Calculated properties

At the r2SCAN on HSE06 geometries level, a defect pair of Nb on the Hf site and Ca on the Hf site in monoclinic hafnia in No. 14 (charge 0, spin 1/2, about C1 symmetry) (remark: this charge is never the stable one) shows a net spin on all the Ca atoms of 0.00 electrons, a net spin on all the Hf atoms of -0.04 electrons, a net spin on all the Nb atoms of 0.00 electrons and a net spin on all the O atoms of 1.04 electrons.
At the LAK on r2SCAN geometries level, a Ga atom (bonded to 5 O; 3.93 Å from the defect) at an O vacancy holding one H (charge -1; as H on metal; the missing O was bonded to 4 Ga; nearest metals Ga at 1.4 Å, Ga at 1.8 Å, Ga at 2.3 Å, Ga at 2.5 Å and Ga at 3.3 Å) in a-InGaO (In:Ga = 1:5) (remark: such values missed their lab check; a learned potential made the glass; it may ionize in a larger cell; metals trap two of the electrons, and in HSE06 such forms are almost never as stable as charge +1) shows a quadrupole coupling C_Q of ⁷¹Ga of 26.4 MHz.
At the HSE06-D3(BJ)//r2SCAN+rVV10 level, a neutral Te atom on Si's site in H-covered Si(001)-2×1, strained by +3.0% in its plane (2.51 nm² cell) (remark: r2SCAN+rVV10 missed its lab check; its electronic state is in doubt) shows a segregation energy from the ninth atomic layer to the sixth atomic layer (negative if favourable) of -0.03 eV and a segregation energy from the ninth atomic layer to the top atomic layer, with that site's H gone to the gas as ½ H2 (negative if favourable) of -1.41 eV.
According to RPBE//rev-vdW-DF2, CH2CHCH2 on Ir(100) (1.19 nm² cell) (remark: a forced packing, past saturation) has a mean formation energy per adsorbate (6.7 per nm², against CH4(g) and H2(g)) of 4.01 eV.
According to r2SCAN, an H on metal at an O vacancy holding one H (charge +1) in amorphous In-Ga-Zn oxide (In:Ga:Zn = 3:1:1) (remark: such values missed their lab check, which had only other elements; a learned potential made the glass; some sites include a lasting rearrangement of the glass) has a size of the quadrupole coupling C_Q of ²H (mean over 24 sites) of 0.052 MHz, a size of the quadrupole coupling C_Q of ²H (lowest of 24 sites) of 0.016 MHz, a size of the quadrupole coupling C_Q of ²H (highest of 24 sites) of 0.088 MHz, a scatter (1σ) of the size of the quadrupole coupling C_Q of ²H (over 24 sites) of 0.017 MHz, a size of the quadrupole coupling C_Q of ²H (mean over the 7 sites where it's bonded to 2 In) of 0.050 MHz and a size of the quadrupole coupling C_Q of ²H (mean over the 7 sites where it's bonded to 1 In and 1 Ga) of 0.059 MHz.
According to LAK on r2SCAN geometries, an O atom (bonded to 3 In; to 4 In without the defect; 3.12 Å from the defect) at an O vacancy with one H 3.2 Å away (charge -1; as H on metal; the missing O was bonded to 4 In; the metals nearest to the vacant site are In at 1.8 Å, In at 1.8 Å, In at 2.4 Å, In at 3.8 Å and In at 3.8 Å) in a-InGaO (In:Ga = 3:1) (remark: such values missed their lab check; a learned potential made the glass; metals trap two of the electrons, and in HSE06 such forms are almost never as stable as charge +1; the sign means little, as η is near 1) has a quadrupole coupling C_Q of ¹⁷O of -4.01 MHz.
According to RPBE//rev-vdW-DF2, the reaction Ti(CH3)2Cp2* → Ti(CH2)(CH3)Cp2* + H* on Si-terminated C54-TiSi2(111) precovered with 2.8 (Cp) per nm² (1.82 nm² cell) (remark: the layer rearranges into a higher form than its reference, and a lower one may exist; the reactant is unbound in this method, so this means little) has an activation barrier from the adsorbed reactant of 1.65 eV.
According to r2SCAN+rVV10, the initially bare SrO-terminated tetragonal SrTiO3(001) surface with 2 Cl in place of each of 2.5 O per nm² (1.21 nm² cell) (remark: a rebuilt layer, which a real surface needn't reach) has a number of broken back bonds in the cell of 7.
According to rev-vdW-DF2, solid Y(hmds)(C5Me5)2 (molecular crystal, space group P-3, 6 formula units per primitive cell, hypothetical packing copied from the La analogue) (remark: this method missed its lab check on differences between like compounds; this functional's sublimation energies depend on the pseudopotentials) has a static sublimation energy (no vibrations) of 147.1 kJ/mol, a sublimation enthalpy at 298 K (estimated as the static energy minus 2RT) of 142.2 kJ/mol, an energy to separate the crystal into unrelaxed molecules of 156.0 kJ/mol and an energy change of a free molecule on relaxing from its shape in the crystal of -8.9 kJ/mol.
According to r2SCAN, an O atom (bonded to 2 Ga and 1 Zn; 3.42 Å from the defect) at an O vacancy (charge 0; the missing O was bonded to 2 Ga and 1 Zn; nearest metals Ga at 1.5 Å, Ga at 1.7 Å, Zn at 2.0 Å, Zn at 3.5 Å and Ga at 3.6 Å) in amorphous 1:1:2 indium-gallium-zinc oxide (remark: such values missed their lab check; a learned potential made the glass) has a quadrupole coupling C_Q of ¹⁷O of 5.54 MHz and a field-gradient asymmetry η of 0.16.
At the PBEsol + Kubo-Greenwood level, magnesium atoms randomly occupying molybdenum lattice sites in molybdenum (Mo) in No. 229 (3.0 per 100 lattice sites, atoms at rest, averaged over directions) shows a residual resistivity of 16.4 μΩ cm and a residual resistivity per defect concentration of 5.5 μΩ cm per % of sites.
According to ωB97M-V/C-PCM//B3LYP-D4, the aqueous oxidation of the Si-Si bond of SiF3-SiF3 (a cluster model of silicon) by peracetic acid (3 further explicit waters, etchant at 1 mol/L, multistep oxidation) (remark: this method missed its lab check) has a Gibbs energy of the fourth intermediate relative to the separated reactants (with the bond whole, 25 °C) of -1.6 kJ/mol, a Gibbs energy of the fifth transition state relative to the separated reactants (2 Si-O bonds form, Si-Si breaks and O-O breaks, 25 °C) of 16.7 kJ/mol and a Gibbs energy of the product complex relative to the separated reactants (25 °C) of -584.9 kJ/mol.
At the B3LYP-D4/C-PCM with no outer waters level, [Ru(C6H18N4)(H2O)2]³⁺ dissolved in water (octahedral, doublet, ligand bound by 4 amine N; ligand, in any protonation state: triethylenetetramine) shows a highest harmonic wavenumber of 3802 cm-1.
At the r2SCAN+rVV10 level, the ligand transfer F* + SiH2Cl2 → Cl* + SiH2FCl, which hands Cl to a top Al atom (originally bonded to 3 O and 3 F) on fluorinated α-phase Al2O3(0001) with 15.3 F per square nanometre (1.37 nm² cell) (remark: a surface atom is also pulled from its site; the product has a lower form) shows a length of the new Cl-Al bond in the product of 2.05 Å.
According to HSE06//r2SCAN+rVV10, AlN(10-10) whose top Al and N atoms carry one OH and one H respectively, after Br has displaced 1.1 OH per nm² (0.93 nm² cell) (remark: the starting surface has a lower form) has a highest occupied level of the slab's upper half (relative to vacuum) of -7.88 eV and a lowest unoccupied level of the slab's upper half (relative to vacuum) of -2.01 eV.
At the RPBE level, O diffusion along the Σ5 (001) twist GB in fcc Cu (remark: the same calculation in r2SCAN missed its lab check) shows a segregation energy from its most stable site in bulk Cu (negative if bound) of -0.72 eV.